1. PbOsO3 in I41/amd, neutral Os vacancy, 40-atom cell, from the pure elements: PET-MAD-S 1.6 (machine-learned potential) formation energy 2.1 eV
2. Cu2GaAl3 in P-4m2, neutral Al vacancy (site 3 of 3), 48-atom cell, from the pure elements: DFT (r2SCAN) (remark: doubtful) formation energy 2.1 eV
3. W3Mo3Pt2 in P-4m2, neutral Pt vacancy (next to 8 Mo and 4 W), 32-atom cell, from the pure elements: DFT (r2SCAN) formation energy 4.3 eV
4. ordered W0.25Mo0.75S0.5Te1.5 in Imm2, orthorhombic, neutral Te-site vacancy (next to 3 Mo), supercell size: 24 atoms, reference: pure elements: TM (remark: doubtful: it includes the strain energy of another functional's geometry) formation energy 3.2 eV
5. K4HClBr2 in P2/m, monoclinic, neutral Br-site vacancy (site 2 of 2), supercell size: 32 atoms, reference: pure elements: DFT (PBEsol) formation energy 4.2 eV
6. Nb2Co3Ag in Ama2, neutral Ag-on-Co antisite (site 1 of 3), 36-atom cell, from the pure elements: hybrid DFT (HSE06) (remark: doubtful: it includes the strain energy of another functional's geometry) formation energy 0.7 eV
7. InBa2O3Br in P4/nmm, tetragonal, neutral O-site vacancy (next to 1 In), supercell size: 28 atoms, reference: pure elements: MACE-MPA-0+D3(BJ) (machine-learned potential) formation energy 4.8 eV
8. NiAgIn4 in P4/mmm, neutral In vacancy, 24-atom cell, from the pure elements: DFT (PBEsol) (remark: doubtful) formation energy 1.4 eV